Zr2TiV3O2 (space group Imm2, No. 44) | r2SCAN meta-GGA | density of states within about 0.4 eV of the Fermi level: 0.803 states/eV per atom | highest zone-centre vibration of the computed cell: 510.7 cm⁻¹
Rb2LiSb (space group Cmcm) | r2SCAN meta-GGA | highest zone-centre vibration of the computed cell: 440.5 cm⁻¹
Li4Mg2Cd2Bi3Sb (space group Fmm2, No. 42) | HSE06 hybrid DFT | calculated band gap: 0.63 eV
ordered W0.5Mo0.5Pt (space group Pmmm, No. 47) | r2SCAN meta-GGA | lattice constant a: 2.715 Å | lattice constant b: 4.139 Å | lattice constant c: 5.433 Å | density: 18.22 g/cm³ | mean distance to the nearest neighbour: 2.714 Å